1. O vacancy near an interface of the HfO2/SiO2/Si(110) stack, 0.3 Å into the amorphous SiO2 from interface 2, the first interface of SiO2 with HfO2, at a site bonded to 1 Hf + 1 Si, Fermi level at the VBM of Si, against O2 molecules: HISS (remark: one site in one model; not checked against measurements) ΔH_f (q = 0) 5.79 eV
2. cyclo[CH(SiI2)CHCHCHCH]/tetragonal MoSi2(110), Mo/Si termination: rev-vdW-DF2 (remark: this method missed its lab check; some starts fell apart, so it may be short-lived) ΔE_f [HI(g)/SiH4(g)/CH4(g)/H2(g) reference] 1.06 eV
3. CCC adsorbed on Al/Cu-terminated θ-CuAl2(101): rev-vdW-DF2 (remark: this method missed its lab check; the surface itself rearranges) formation energy referenced to gas-phase CH4 and H2 5.82 eV
4. polar-face SiO2/4H-SiC structure with one Si atom near the interface replaced by C, 2.1 Å into the amorphous SiO2 from interface 1, the Si face, (0001), of 4H-SiC against SiO2, at a site bonded to 4 O, Fermi level at the VBM of 4H-SiC, against graphite and Si: HSE06 (remark: one site in one model; includes a wider rearrangement of the stack; not checked against measurements) ΔH_f (q = 0) 6.54 eV
5. OH on MeCp-covered Ir(211) (MeCp coverage 1.6 nm⁻²), 1.82 nm² cell: r2SCAN+rVV10//rev-vdW-DF2 (remark: the same calculation in rev-vdW-DF2 missed its lab check on clean surfaces) formation energy referenced to gas-phase H2O and H2 -0.76 eV
6. Al(CH3)2 adsorbed on the Al-terminated RuAl(100) surface pre-covered by 14.9 F nm⁻², 1.07 nm² cell: optB88-vdW//rev-vdW-DF2 (remark: the same calculation in rev-vdW-DF2 missed its lab check on clean surfaces; the surface itself rearranges) formation energy E_f with respect to solid aluminum and gaseous CH4 and H2 -1.29 eV
7. AlH3I adsorbed on the ZrAl3(110) surface, D0₂₃ structure, Al-terminated: optB88-vdW//rev-vdW-DF2 (remark: the same calculation in rev-vdW-DF2 missed its lab check) formation energy E_f with respect to solid aluminum and gaseous HI and H2 -2.57 eV
8. hydrogen interstitial (H_i) in the vicinity of the monolayer MoS2/a-SiO2 interface, 0.4 Å into the monolayer MoS2 from interface 1, bonded to 1 O at charge +1, bonded to 1 S at charge -1, Fermi level at the VBM of monolayer MoS2, against H2 molecules: HISS (remark: one site in one model; includes a wider rearrangement of the stack; its depth differs with its charge; not checked against measurements) ΔH_f (q = +1) -0.26 eV
9. C2H5 on MeCp-covered Ru(0001) (MeCp coverage 1.9 nm⁻²), 1.59 nm² cell: RPBE//rev-vdW-DF2 (remark: the same calculation in rev-vdW-DF2 missed its lab check on clean surfaces) formation energy referenced to gas-phase CH4 and H2 1.90 eV
10. interstitial H near the interface of Al2O3 on cation-terminated In0.5Ga0.5As(001), 7.3 Å into the In0.5Ga0.5As from interface 1, the upper cation-terminated (001) face of In0.5Ga0.5As against Al2O3, bonded to 1 As at charge +1, bonded to 1 Ga at charge -1, Fermi level at the VBM of In0.5Ga0.5As, against H2 molecules: HSE06 (remark: one site in one model; not checked against measurements) ΔH_f (q = +1) 0.66 eV, ΔH_f (q = 0) 1.73 eV, ΔH_f (q = -1) 2.17 eV
11. cyclo[C(CH3)(O)CHCHCHCH] adsorbed on Rh(100): r2SCAN+rVV10//rev-vdW-DF2 (remark: the same calculation in rev-vdW-DF2 missed its lab check) energy of formation from CH4(g), H2O(g) and H2(g) 5.00 eV
12. CH3O on Cl-precovered Mo(321) (7.2 Cl/nm²), 1.11 nm² cell: r2SCAN+rVV10//rev-vdW-DF2 (remark: the same calculation in rev-vdW-DF2 missed its lab check on clean surfaces) energy of formation from CH4(g), H2O(g) and H2(g) -0.48 eV, adsorption energy penalty vs. the clean surface (positive = weaker binding) 0.41 eV
13. adsorbed SiF3 on the mixed Ru/Si-terminated (110) surface of CsCl-type RuSi with a precoverage of 14.4 Si atoms per nm², 0.97 nm² cell: rev-vdW-DF2 (remark: this method missed its lab check on clean surfaces) energy of formation from HF(g), SiH4(g) and H2(g) -4.20 eV, adsorption energy penalty vs. the clean surface (positive = weaker binding) 0.64 eV
14. Ti(N(CH3)2)Cl2 adsorbed on Si-terminated C49-TiSi2(021) (axes a < c < b): optB88-vdW//rev-vdW-DF2 (remark: the same calculation in rev-vdW-DF2 missed its lab check) formation energy E_f with respect to solid titanium and gaseous CH4, NH3, HCl and H2 -2.93 eV
15. interstitial F in amorphous Ga-Zn oxide (Ga:Zn = 5:1), at a site where it rests at charge -1 as a fluoride ion, with F bonded to Ga at 2.09 Å, Ga at 2.10 Å, Ga at 2.23 Å, Ga at 2.30 Å, Fermi level at the conduction band minimum, against ½F2: HSE06 (remark: a learned potential made the glass; not checked against measurements; one site in one model) charged-state formation energy (q = -1) -3.53 eV
16. Al(acac)I adsorbed on Al/Cu-terminated η2-CuAl(001) (axes b < c < a), acac: acetylacetonate: RPBE//rev-vdW-DF2 (remark: the same calculation in rev-vdW-DF2 missed its lab check) formation energy E_f with respect to solid aluminum and gaseous CH4, H2O, HI and H2 2.88 eV